According to HSE06, Na3LiPt2O6 (C2/m) has a calculated least direct gap of 3.78 eV, a calculated band gap with spin-orbit coupling of 3.52 eV and a calculated least direct gap with spin-orbit coupling of 3.67 eV.
At the HSE06 level, C10H4Cl6N2 (C2/c, monoclinic) shows a calculated least direct gap of 4.09 eV and a calculated band gap with spin-orbit coupling of 4.09 eV.
According to HSE06, CuZnS2O8 (C2/m, monoclinic) has a calculated least direct gap of 3.56 eV.
At the HSE06 level, MgCa3Br6Cl2 (C2/m, monoclinic) shows a calculated least direct gap of 5.41 eV and a calculated band gap with spin-orbit coupling of 5.33 eV.
At the HSE06 level, CaZnTe2O6 (C2/c, monoclinic) shows a calculated least direct gap of 4.59 eV, a calculated band gap with spin-orbit coupling of 4.44 eV and a calculated least direct gap with spin-orbit coupling of 4.58 eV.
According to r²SCAN+U, Fe2Co2CaBaO7 (P1, triclinic) has a calculated least direct gap of 1.53 eV.
At the GW (G0W0@r²SCAN) level, Zn2MgTe3 (Cc, monoclinic) shows a calculated least direct gap of 3.00 eV, a quasiparticle weight at valence top of 0.78, a quasiparticle weight at conduction bottom of 0.80, a calculated band gap with spin-orbit coupling of 2.74 eV and a calculated least direct gap with spin-orbit coupling of 2.74 eV.
At the HSE06 level, AcCeRb2S4 (P2/m, monoclinic) shows a calculated least direct gap of 3.19 eV.
According to r²SCAN, Al5Ga4Cs3 (I-4m2, tetragonal) has a calculated least direct gap of 0.49 eV.
At the HSE06 level, K3NaNp2S6 (C2/m) shows a calculated least direct gap of 2.60 eV.
According to HSE06, C14H8AgN3O3 (P-1, triclinic) has a calculated least direct gap of 2.84 eV and a calculated band gap with spin-orbit coupling of 2.83 eV.
According to HSE06, ZrSm2Cs2S6 (C2/m, monoclinic) (remark: 4f levels left out) has a calculated least direct gap of 3.03 eV.